Ag2BiO3 in Pnna by r²SCAN → mean Bader charge on silver atoms 0.56 e, mean Bader charge on bismuth atoms 2.22 e, mean Bader charge on oxygen atoms -1.11 e
C9H9N3O4 in P-1 by r2SCAN+rVV10 → mean Bader charge on carbon atoms 0.72 e, mean Bader charge on hydrogen atoms 0.11 e, mean Bader charge on oxygen atoms -1.19 e, mean Bader charge on nitrogen atoms -0.90 e
Al$_2$GaAg$_2$ in R$\bar{3}$m by r²SCAN → mean Bader charge on silver atoms -0.46 e, mean Bader charge on gallium atoms -0.77 e, mean Bader charge on aluminum atoms 0.85 e
alpha-AgVO3 in C2/c by r²SCAN → mean Bader charge on silver atoms 0.79 e, mean Bader charge on vanadium atoms 2.25 e, mean Bader charge on oxygen atoms -1.01 e
NiBa$_2$F$_6$ in Cmce by r2SCAN+U → mean Bader charge on barium atoms 1.73 e, mean Bader charge on nickel atoms 1.48 e, mean Bader charge on fluorine atoms -0.82 e
PaCoNaO$_4$ in Imma by r2SCAN+U → mean Bader charge on sodium atoms 0.88 e, mean Bader charge on cobalt atoms 1.38 e, mean Bader charge on protactinium atoms 2.89 e, mean Bader charge on oxygen atoms -1.28 e
La2CuZnAl6 in P4mm by r²SCAN → mean Bader charge on lanthanum atoms 1.36 e, mean Bader charge on copper atoms -2.18 e, mean Bader charge on zinc atoms -1.76 e, mean Bader charge on aluminum atoms 0.21 e
ordered Ga$_{0.125}$Al$_{0.875}$ in Fm$\bar{3}$m by r²SCAN → mean Bader charge on gallium atoms -0.93 e, mean Bader charge on aluminum atoms 0.13 e
Cs$_3$SbO$_3$ in P2$_1$3 by r2SCAN+rVV10 → mean Bader charge on cesium atoms 0.81 e, mean Bader charge on antimony atoms 1.61 e, mean Bader charge on oxygen atoms -1.35 e
UCaP$_2$ in R$\bar{3}$m by r²SCAN → mean Bader charge on calcium atoms 1.45 e, mean Bader charge on uranium atoms 1.82 e, mean Bader charge on phosphorus atoms -1.64 e
Mg$_4$KAs$_3$ in R$\bar{3}$m by r2SCAN+rVV10 → mean Bader charge on potassium atoms 0.77 e, mean Bader charge on magnesium atoms 1.58 e, mean Bader charge on arsenic atoms -2.36 e
Y3Al4Ge2 in C2/m by r²SCAN → mean Bader charge on yttrium atoms 1.55 e, mean Bader charge on germanium atoms -2.46 e